Simulation summary

At the r2SCAN (on a learned potential's structures, which DFT didn't relax again where its forces were small, with any size correction from that potential's own relaxations) level, SrY2O4 in Pnma shows a migration barrier for interstitial Cu along the easiest path of 0.844 eV.

In the lab, ZnTe (F-43m) shows a density of 5.72 g/cm³ and a cohesive energy of 109 kcal/mol (ZnS type, atomization enthalpy at 298 K, thermochemical cycle). At the r2SCAN level, ZnTe in F-43m shows a density of 5.60 g/cm³, an energy above competing phases of -403 meV/atom and a cohesive energy of 2.43 eV/atom.

At the r2SCAN+rVV10 level, the (01-15) surface of Y2Hf2N3 in R-3m shows a work function of 2.8 eV.

According to r2SCAN+rVV10, the (1 2 0) face of TaZr5Si4 in P4/m has a surface energy of 2.6 J/m².

According to r2SCAN+rVV10, NiGa3(NO2)4(NO3)16 in P1 has a formation energy of -0.4 eV per atom.

According to r2SCAN, Ni2MgY2 in P4/mbm has a formation energy of -0.3 eV per atom.

At the r2SCAN+rVV10 level, 2H-VSe2 in P63/mmc shows a formation energy of -0.9 eV per atom.

At the RPBE level, the (10-10) face of Ti6C in P-31m shows an adsorption energy of H by RPBE of -0.84 eV.

At the r2SCAN level, HgTi11B24 in R-3m shows a net magnetic moment of 0.0 μB per atom.

At the r2SCAN+rVV10 level, AuO in C2/m shows a density of 11.86 g/cm³, an energy above competing phases of 63 meV/atom and a cohesive energy of 3.41 eV/atom.

At the r2SCAN level, the (1 0 3) face of Pd2SrSi2 in I4/mmm shows a surface energy of 0.9 J/m².

At the r2SCAN level, the (112) surface of RbKCO3 in C2/c shows a surface energy of 0.3 J/m².

As measured, YB4 (P4/mbm) has a band gap of 0 eV (tetragonal, a metal, no gap). At the r2SCAN level, YB4 in P4/mbm shows a theoretical band gap of 0.0 eV.

At the r2SCAN level, the (0 1 0) face of Bi2SnRh3 in Cmcm shows a surface energy of 1.0 J/m².

At the r2SCAN level, ZnRu47Co16 in Cm shows a volume of 13 Å³ per atom.

At the r2SCAN level, Sn5Cd2Hg3Cu10S20 in C2 shows a net magnetic moment of 0.0 μB per atom.